Computed values

| crystal | symmetry | case | theory | result |
|---|---|---|---|---|
| ordered HgS0.25Se0.5Te0.25 | No. 99 | - | GGA-PBEsol | lowest optical phonon at the zone centre (negative if imaginary) 24.50 cm⁻¹ |
| Au7Pd2In2 | No. 71 | - | MACE-MPA-0 (machine-learned potential) | lowest optical phonon at the zone centre (negative if imaginary) 43.33 cm⁻¹ |
| PdNi2CuIn2 | No. 65 | - | PET-OMat-S (machine-learned potential) | lowest optical phonon at the zone centre (negative if imaginary) 70.26 cm⁻¹ |
| Mg2Ni2Al | No. 71 | - | MACE-MPA-0 (machine-learned potential) | lowest optical phonon at the zone centre (negative if imaginary) 129.4 cm⁻¹ |
| NbGeSi2O8 | No. 6 | - | MACE-MPA-0 (machine-learned potential) | lowest optical phonon at the zone centre (negative if imaginary) 138.1 cm⁻¹ |
| La2Rh3Cd | No. 166 | - | HSE | lowest optical phonon at the zone centre (negative if imaginary) 30.67 cm⁻¹ |
| PbCdTe2 | No. 160 | - | GGA-PBEsol | lowest optical phonon at the zone centre (negative if imaginary) 13.95 cm⁻¹ |
| Ca2SnMg2Se5 | No. 107 | - | MACE-MPA-0 (machine-learned potential) | lowest optical phonon at the zone centre (negative if imaginary) 31.14 cm⁻¹ |
| PoBiBr | No. 156 | - | rev-vdW-DF2 | lowest optical phonon at the zone centre (negative if imaginary) 66.47 cm⁻¹; onset of strong absorption (10 per μm) 1.560 eV; reflectance at 589 nm 49.11 %; refractive index at 589 nm 5.018; extinction coefficient at 589 nm 1.796; refractive index at 193 nm 0.722 |
| C2Cl4N3As | No. 63 | - | rVV10 | lowest optical phonon at the zone centre (negative if imaginary) 36.20 cm⁻¹ |
| Mn2Au4Zn3 | No. 12 | - | PET-OMat-S (machine-learned potential) | lowest optical phonon at the zone centre (negative if imaginary) 45.05 cm⁻¹ |
| Cd3SeTe2 | No. 119 | on the lattice of Hg3SeTe2 | GGA-PBEsol | lowest optical phonon at the zone centre (negative if imaginary) 33.38 cm⁻¹ |